Calculated properties

compound & system & functional & remark & Ea relative to separately adsorbed reactants [eV] \\
\hline
reaction Ir(MeCp)(cod)* + O* → Ir(cod)* + cyclo[C(CH3)(O)CHCHCHCH]* on Ir(211) & cod: 1,5-cyclooctadiene & RPBE//rev-vdW-DF2 & the saddle is only one stage's, and another may be higher; a much lower path may exist; DFT didn't follow the whole path & 2.77 \\
elementary step MoCl₄* + B* → MoCl₃* + BCl* on Mo(110) & - & optB88-vdW//rev-vdW-DF2 & the same calculation in rev-vdW-DF2 missed its lab check; further bonds break past the saddle & 1.01 \\
step from cyclo[C(CC)CHCHCHCHCH]* and O* (initial state) to cyclo[C(CC)CCHCHCHCH]* and OH* (final state) on the Ru(101̄5) facet & - & RPBE//rev-vdW-DF2 & - & 1.67 \\
the reaction Al(CH3)* + H* → Al* + CH4* on Rh(211) & - & r2SCAN+rVV10//rev-vdW-DF2 & the same calculation in rev-vdW-DF2 missed its lab check; the slab's lower magnetic state isn't used & 1.24 \\
TiCl₄* + AlCl₂* -> AlCl₃* + TiCl₃* on γ-TiAl(110) with Al termination & - & rev-vdW-DF2 & this method missed its lab check & 0.38 \\
elementary step CH₃CC* + O* → CH₂CC* + OH* on Cu(111) & - & r2SCAN+rVV10//rev-vdW-DF2 & the same calculation in rev-vdW-DF2 missed its lab check & 0.58 \\
reaction SiH₄* + Br* → SiH₃* + HBr* on Si-terminated tetragonal MoSi₂(112) & - & optB88-vdW//rev-vdW-DF2 & the same calculation in rev-vdW-DF2 missed its lab check & 1.43 \\